marcasite-type FeP$_2$ by DFT-r2SCAN => electronic part of the relative permittivity (ε$_{el}$) 18.36, min. optical phonon freq. 223 cm-1, top of the phonon spectrum at Γ with the LO–TO correction applied 498 cm-1, largest principal refractive index 4.46, average transverse effective charge of iron -5.75 e
NaVO3 [R-3] by DFT-r2SCAN => electronic part of the relative permittivity (ε$_{el}$) 4.42, minimum optical phonon frequency at q = 0 179 cm-1, top of the phonon spectrum at Γ with the LO–TO correction applied 880 cm-1, wavenumber of the lowest infrared-active vibration 179 cm-1, static birefringence Δn(0) 2.89
PdGeS3 [C2/m] by DFT-r2SCAN => electronic part of the relative permittivity (ε$_{el}$) 7.17
stibnite Sb$_2$S$_3$ by DFT-r2SCAN => electronic part of the relative permittivity (ε$_{el}$) 11.20; vs experiment: electronic permittivity = 7.2 (in the basal plane, 320 K, infrared reflectance)
RbB$_2$F$_7$ [Imm2, no. 44] by DFT-r2SCAN => electronic part of the relative permittivity (ε$_{el}$) 1.67
Ba$_2$GeP$_2$ [P2$_1$/c, no. 14] by DFT-r2SCAN => electronic part of the relative permittivity (ε$_{el}$) 9.48
LiBeF$_3$ [R$\bar{3}$, no. 148] by DFT-r2SCAN => electronic part of the relative permittivity (ε$_{el}$) 1.57
Nb$_2$O$_5$ [I$\bar{4}$, no. 82] by DFT-r2SCAN => electronic part of the relative permittivity (ε$_{el}$) 5.25, min. optical phonon freq. -118 cm-1, top of the phonon spectrum at Γ with the LO–TO correction applied 989 cm-1, largest principal refractive index 2.29, largest principal value of Z*(Nb) 11.05 e